DFT results

[DD-PBE0 on HSE06 geometries] diamond cubic Si in Fd-3m, Al on Si's site next to N on Si's site, charge -1, spin 1/2, about Cs symmetry, nucleus: Si with 4 Si at 2.35 to 2.36 Å, 5.84 Å from the atom with the most spin, mean of 2 alike (remark: the isotropic part lacks core polarization): isotropic ²⁹Si hyperfine coupling a = -20.2 MHz, axial ²⁹Si hyperfine coupling b (A∥ = a + 2b) = -1.94 MHz